a-In–Ga–Zn–O with cation ratio In:Ga:Zn = 3:1:1, O atom (bonded to 2 In and 2 Zn at 2.00 to 2.12 Å), undefected host, quenched structure no. 7 by LAK on r²SCAN geometries (remark: such values missed their lab check; a learned potential made the glass) → electric quadrupole coupling constant C_Q of the O-17 nucleus 2.02 MHz
NH₂/H-terminated AlN(101̄0) (one NH₂ on each surface Al, one H on each surface N), band of the bend of NH bonded to three Al (the highest in wavenumber of 4 such; one mode per cell) at the reacting site after the step N-H* + HfCl4 → N-HfCl3* + HCl, 0.9 nm² surface cell by PBEsol (remark: not checked against measurements; the product may have lower forms) → IR band intensity per simulation cell (electric field along the surface normal) 0.3 km/mol
the reaction SiH4* → SiH3* + H* on Si-terminated NbSi2(10-12) precovered with 3.9 N(CH3)2 per nm², 1.53 nm² cell by optB88-vdW//rev-vdW-DF2 (remark: the same calculation in rev-vdW-DF2 missed its lab check on clean surfaces' barriers; the layer rearranges into a higher form than its reference, and a lower one may exist) → reverse barrier referenced to the products adsorbed separately 0.63 eV, change in apparent activation energy relative to the clean surface, both measured from the gas phase 0.49 eV
gaseous Ru(vtms)(CO)3, name: tricarbonyl(vinyltrimethylsilane)ruthenium by binary-encounter-Bethe (BEB) theory on Hartree-Fock orbitals with an ωB97M-V threshold (remark: not checked against measurements) → k_ion (Maxwellian electrons, k_BT = 2 eV) 8.2e-16 m³/s, k_ion (Maxwellian electrons, k_BT = 3 eV) 5.6e-15 m³/s, k_ion (Maxwellian electrons, k_BT = 5 eV) 3.4e-14 m³/s, k_ion (Maxwellian electrons, k_BT = 10 eV) 1.8e-13 m³/s
zinc-blende InP, vacancy–C complex (V_{P}–C_{P}), charge 0, atom: In with 1 C at 2.18 Å and 2 P at 2.55 to 2.56 Å, 2.2 Å from the defect by PBEsol ΔSCF on r²SCAN geometries (remark: such values missed their lab check, which had only other elements; one k-point can split like atoms by about 0.3 eV) → In 3d XPS chemical shift relative to the defect-free host 0.22 eV
amorphous ternary oxide containing indium and gallium in a mole ratio of 1 to 5, O atom (bonded to 1 In and 2 Ga; 3.94 Å from the defect) at an O vacancy holding two H (charge +2; as one H on metal and a hydroxyl; the missing O was bonded to 3 Ga; nearest metals Ga at 1.9 Å, Ga at 2.2 Å, Ga at 2.3 Å, In at 3.5 Å and Ga at 3.7 Å) by HSE06 on r²SCAN geometries (remark: such values missed their lab check; a learned potential made the glass) → electric quadrupole coupling constant C_Q of the O-17 nucleus 4.89 MHz
gaseous W(CO)5(PH3)⁻, doublet, in loosely held pieces, anion of: pentacarbonyl(phosphine)tungsten by ωB97X-D3(BJ) → zero point energy (ZPE) 1.765 eV
MgZnSe2 (space group P-4m2), Ga on Mg's site, an ordered alloy by HSE06 (remark: this charge state isn't settled) → d_NN(Ga–Se) at q = -1 2.58 Å, displacement of Ga from the lattice site in charge state -1 1.58 Å
gas-phase silylation Ir(cod)Cp + SiH4 → Ir(SiH3)(cod) + CpH, cod: 1,5-cyclooctadiene by ωB97X-D3(BJ) → entropy change at 298 K and 1 bar from the separated reactants to the singlet activated complex of step 2 of 2 -158.8 J/(mol K), zero-point part of the activation enthalpy with respect to the separated reactants in step 2 of the 2-step singlet mechanism 3.3 kJ mol⁻¹
precursor complex in the gas-phase ligand metathesis of MoO₂(CH₃)Cl with Al(CH₃)₃ giving MoO₂(CH₃)₂ and Al(CH₃)₂Cl, singlet state by ωB97M-V//ωB97X-D3(BJ) (remark: not checked against measurements) → ΔH_298 with respect to the isolated reactants -81.3 kJ mol⁻¹
Mn diffusion along the Σ5 (310)[001] symmetric tilt grain boundary in fcc Ir by RPBE (remark: the same calculation in r2SCAN missed its lab check) → energy of substitutional Mn above the most favourable Mn configuration there 0.00 eV, energy difference between the Mn interstitial or interstitialcy and the most stable state of Mn there 0.85 eV
2-atom In nucleus on an Ag(111) substrate, most favorable lying-down configuration by r²SCAN+rVV10 → minimum intra-cluster In-In bond length 3.04 Å, shortest distance to a surface Ag atom 2.81 Å, Σq_Bader over the cluster atoms 0.56 e, Hirshfeld net spin population N↑ − N↓ of the cluster 0.0 μB, E_adh, frozen free-cluster reference (positive = bound) 3.64 eV
dissociation of adsorbed RuOF₄ into adsorbed RuOF₃ and F on NH-precovered Ru(0001) (7.9 NH per nm²), supercell area of 1.02 nm² by harmonic transition-state theory on rev-vdW-DF2 (remark: this method missed its lab check on clean surfaces' barriers; the layer rearranges into a higher form than its reference, and a lower one may exist; the barrier may be too high, as the path starts above the reactants' lowest state; may be too fast, as any rise to the separated fragments isn't counted) → log10(k_f/s⁻¹) at 200 °C 4.8, log10(k_f/s⁻¹) at 300 °C 6.3, log10(k_f/s⁻¹) at 400 °C 7.4
reaction Rh(C2H4)2(Cp)* → Rh(cyclo[CCHCHCHCH])(C2H4)2* + H* on Rh(211) precovered with 7.9 NH per nm², supercell area of 1.78 nm² by optB88-vdW//rev-vdW-DF2 (remark: the same calculation in rev-vdW-DF2 missed its lab check on clean surfaces' barriers) → forward barrier E_a,fwd, referenced to the adsorbed reactant 1.04 eV, transition-state energy referenced to the vapour-phase reactant 0.00 eV
4H-SiC, vanadium dopant on a Si site adjacent to a F dopant on a C site, 4H polytype, charge +3, spin 1/2, on the quasi-cubic site of C and the quasi-cubic site of Si, about C1 symmetry, nucleus: C with 3 Si at 1.86 to 1.87 Å and 1 V at 1.96 Å, 1.96 Å from the atom with the most spin by r²SCAN on HSE06 geometries → local spin population from Voronoi analysis 0.026 electrons
2×1-reconstructed Si(001) surface with its top layer of Ge, otherwise clean, reaction SbH* → Sb* + H* (decomposition of an adsorbed fragment; the group's H moves to a surface Ge atom that is bonded to its site) bridging neighbouring atoms of two dimers in one row (Ge and Ge), cell area 2.36 nm² by HSE06-D3(BJ)//r²SCAN+rVV10 (remark: not checked against measurements) → reaction energy (to the product, at the best site found) -0.89 eV
Mg3CdTe4 (space group P-43m), interstitial K, an ordered alloy by DD-RSH-CAM (remark: the carriers may be the host's own; a lower state may be missing; a further charge may be stable; this method missed its lab check) → only stable charge state q 1 e
pristine (110) facet of rutile-type TiO₂, Si atom (in SiH3; bonded to 3 H, and to O of the surface) of the adsorbed product of the step SiH3(NiPr2) → SiH3* + NiPr2*, adsorbate coverage of 0.87 per nm² by HSE06 ΔSCF on r²SCAN+rVV10 geometries (remark: not checked against measurements; the product may have lower forms) → Si 2p3/2 BE shift from the gas-phase SiH₃(NiPr₂) value for Si with bonds to 3 H and N 0.78 eV
Ga₂O₃ (amorphous), O atom (bonded to 3 Ga; 3.39 Å from the defect) at an O vacancy (charge 0; the missing O was bonded to 3 Ga; nearest metals Ga at 1.6 Å, Ga at 1.8 Å, Ga at 2.1 Å, Ga at 3.1 Å and Ga at 3.3 Å) by HSE06 on r²SCAN geometries (remark: such values missed their lab check; a learned potential made the glass) → electric quadrupole coupling constant C_Q of the O-17 nucleus 5.33 MHz
SiO₂(101) (α-cristobalite, 4.9 single silanols/nm²), band of the bend of OH bonded to Si (mixed with the Si-O stretch of OH bonded to Si; the 4th highest in wavenumber of 4 such; one mode per cell) at the reacting site after the step O-H* + Si(nPr)(OMe)3 → O-Si(nPr)(OMe)2* + MeOH, 1.6 nm² surface cell by r²SCAN+rVV10 (remark: such values missed their lab check in r2SCAN+rVV10; the product may have lower forms) → harm. freq. 891 cm-1
gas-phase reaction Y(OMe)3 → YH(OMe)2 + HCHO by transition-state theory on CCSD(T)//PBE0-D3(BJ) (remark: not checked against measurements; the saddle lies below the separated products) → decadic logarithm of k∞ in s⁻¹ at a temperature of 200 °C -10.7, decadic logarithm of k∞ in s⁻¹ at a temperature of 300 °C -5.6, decadic logarithm of k∞ in s⁻¹ at a temperature of 400 °C -2.0
amorphous ternary oxide containing indium and zinc in a mole ratio of 1 to 2, In atom (with a share of the trapped electrons; neighbours O at 2.11, 2.25 and 2.30 Å; nearest metal Zn at 2.88 Å; 2.44 Å from the defect) at interstitial H (charge -1; as a hydroxyl; nearest metals Zn at 2.3 Å, In at 2.4 Å, Zn at 2.5 Å, Zn at 2.6 Å and In at 3.1 Å) by r²SCAN (remark: a learned potential made the glass; it may ionize in a larger cell; metals trap two of the electrons, and in HSE06 such forms are almost never as stable as charge +1; includes a lasting rearrangement of the glass) → excess s-electron population in the atomic sphere over that of the same atom in the absence of the defect 0.26
ordered Hf₀.₅Zr₀.₅O₂ (space group #4), K dopant on a Hf site, ordered alloy, under the most favorable growth conditions for the defect, Δμ_K = -2.19 eV and Δμ_Hf = -9.21 eV relative to the elemental phases by r²SCAN with HSE06 band edges (remark: not checked against measurements) → defect formation enthalpy with the Fermi energy at midgap 1.37 eV
ordered Mg₀.₅Zn₀.₅O (space group #26), Ga dopant on a Zn site, alloy with an ordered atomic arrangement by r²SCAN → d_NN(Ga–O) at q = +1 1.86 Å, displacement of Ga from the lattice site in charge state +1 0.00 Å